| compound | symmetry | method | surface energy σ [J/m2] |
|---|---|---|---|
| orthorhombic (NO2)PtF6 (1 1 1) | Cmmm | r2SCAN+rVV10 | 0.21 |